Computed values

HSE06 on r²SCAN geometries gives a Zn atom (bonded to 4 O at 1.96 to 2.05 Å) in InGaZnO₄ quenched into the amorphous state at 3 K ps⁻¹ (pristine structure from quench run 4) (remark: such values missed their lab check; a learned potential made the glass) a ⁶⁷Zn quadrupole coupling C_Q (eQV_zz/h) of -23.1 MHz. HSE06 on r²SCAN geometries predicts that a Zn atom (bonded to 4 O; 3.09 Å from the defect) at an O vacancy holding one H (charge -1; as H on metal; the missing O was bonded to 1 In, 1 Ga and 1 Zn; nearest metals Ga at 1.6 Å, In at 2.2 Å, Zn at 2.9 Å, In at 3.3 Å and In at 3.5 Å) in a-InGaZnO (In:Ga:Zn = 5:1:6) (remark: such values missed their lab check; a learned potential made the glass; it may ionize in a larger cell; metals trap two of the electrons, and in HSE06 such forms are almost never as stable as charge +1) has a ⁶⁷Zn quadrupole coupling C_Q (eQV_zz/h) of -18.4 MHz. HSE06 on r²SCAN geometries predicts that a Zn atom (bonded to 4 O; 2.47 Å from the defect) at an O vacancy holding one H (charge +1; as H on metal; the missing O was bonded to 2 In, 1 Ga and 1 Zn; nearest metals Ga at 1.9 Å, Zn at 2.5 Å, In at 2.7 Å, In at 3.1 Å and In at 3.6 Å) in amorphous In-Ga-Zn oxide (In:Ga:Zn = 3:2:1) (remark: such values missed their lab check; a learned potential made the glass) has a ⁶⁷Zn quadrupole coupling C_Q (eQV_zz/h) of 34.4 MHz. HSE06 on r²SCAN geometries gives a Zn atom (bonded to 4 O; 3.31 Å from the defect) at interstitial H (charge -1; as a hydroxyl; nearest metals Zn at 2.3 Å, In at 2.5 Å, In at 2.6 Å, In at 2.6 Å and In at 2.8 Å) in amorphous In-Ga-Zn oxide (In:Ga:Zn = 4:1:1) (remark: such values missed their lab check; a learned potential made the glass; it may ionize in a larger cell; metals trap two of the electrons, and in HSE06 such forms are almost never as stable as charge +1) a ⁶⁷Zn quadrupole coupling C_Q (eQV_zz/h) of 18.2 MHz.